First-principles data

Task: estimate the PBEsol result for RhIr3Sr2 [R-3m].
Answer: lattice constant a 5.350 Å and lattice constant c 13.46 Å

Task: estimate the r²SCAN result for substitutional sulfur on the carbon site in LuB2C [Pbam] (1/8 substitution).
Answer: lattice constant a 6.759 Å, lattice constant b 6.809 Å, lattice constant c 3.628 Å, mean distance from the doped site to its 3 nearest neighbours 1.859 Å and change in volume per atom 3.527 %

Task: estimate the r²SCAN result for GaCu2RuSc4 [R-3m].
Answer: lattice constant a 4.596 Å and lattice constant c 22.61 Å

Q: What does r²SCAN give for substitutional antimony on the indium site (site 2 of 2) in ordered In0.75Al0.25As [R-3m] (1/12 substitution)?
A: The lattice constant a is 3.943 Å, the lattice constant c is 38.94 Å, the mean distance from the doped site to its 6 nearest neighbours is 2.819 Å and the change in volume per atom is 0.323 %.

Task: estimate the r²SCAN result for SnSb3 [Pmm2] (remark: doubtful: the cell may not be fully relaxed).
Answer: lattice constant a 4.313 Å, lattice constant b 6.179 Å and lattice constant c 4.441 Å

Q: What does r²SCAN give for substitutional cobalt on the iron site in FeScSi [P4/nmm] (1/8 substitution)?
A: The lattice constant a is 3.916 Å, the lattice constant c is 6.017 Å, the mean distance from the doped site to its 4 nearest neighbours is 2.304 Å and the change in volume per atom is -0.326 %.

Task: estimate the r²SCAN result for W substituting for Ti in Zr3Ti2Sb3 [P63/mcm] (1 in 8).
Answer: lattice constant a 8.279 Å, lattice constant c 5.578 Å, mean distance from the doped site to its 8 nearest neighbours 2.870 Å and change in volume per atom -0.332 %

Task: estimate the r²SCAN result for Pd9Zr2Ca [P4/mmm].
Answer: lattice constant a 4.018 Å and lattice constant c 12.15 Å

Task: estimate the r²SCAN result for substitutional tungsten on the tantalum site (site 2 of 2) in VTi2Ta3C6 [P-1] (1/6 substitution).
Answer: lattice constant a 3.092 Å, lattice constant b 5.334 Å, lattice constant c 8.149 Å, mean distance from the doped site to its 6 nearest neighbours 2.178 Å and change in volume per atom -0.726 %

Q: What does r²SCAN give for cobalt monogermanide (CoGe) [Pnma]?
A: The lattice constant a is 5.356 Å, the lattice constant b is 3.142 Å, the lattice constant c is 6.097 Å, the density is 8.517 g/cm³, the mean distance to the nearest neighbour is 2.324 Å and the shortest distance between two atoms is 2.324 Å.
In experiments on CoGe (Ni3Sn4 type, C2/m), the density is 8.24 g/cm³ (pycnometric).

Task: estimate the rVV10 result for substitutional bismuth on the selenium site (site 2 of 5) in Sn3Ti2Se10 [P-1] (1/20 substitution).
Answer: lattice constant a 3.768 Å, lattice constant b 9.020 Å, lattice constant c 12.65 Å and change in volume per atom 5.672 %

Task: estimate the r²SCAN result for RuCoP2 [P21/m].
Answer: lattice constant a 5.194 Å, lattice constant b 3.329 Å and lattice constant c 5.798 Å

Task: estimate the rev-vdW-DF2 result for substitutional lead in rhombohedral arsenic (doped with 6.25% lead and biaxially strained by +2.4% in the (0001) plane).
Answer: lattice constant a 3.907 Å, lattice constant c 10.60 Å, mean distance from the doped site to its 3 nearest neighbours 2.811 Å and change in volume per atom 4.346 %

Task: estimate the PBEsol result for substitutional cadmium on the tantalum site in tantalum tetratelluride (TaTe4) [C2/c] (1/6 substitution).
Answer: lattice constant a 9.202 Å, lattice constant b 9.198 Å, lattice constant c 6.980 Å, mean distance from the doped site to its 8 nearest neighbours 3.013 Å and change in volume per atom 2.710 %

Q: What does r²SCAN give for substitutional gallium on the germanium site (9-fold site) in Y5Ge6 [Cmmm] (16.7% Ga doping)?
A: The lattice constant a is 3.989 Å, the lattice constant b is 29.14 Å, the lattice constant c is 4.263 Å, the mean distance from the doped site to its 9 nearest neighbours is 2.960 Å and the change in volume per atom is 0.770 %.

Q: What does r²SCAN give for substitutional manganese on the copper site in wurtz-stannite Cu2MgSiSe4 (1/8 substitution)?
A: The lattice constant a is 7.976 Å, the lattice constant b is 6.819 Å, the lattice constant c is 6.566 Å, the mean distance from the doped site to its 4 nearest neighbours is 2.506 Å and the change in volume per atom is 1.608 %.